DFT results

Q: What does r2SCAN give for WTiNb2O8 (Cm)?
A: The average distance from the Nb site to its first coordination shell is 2.048 angstrom.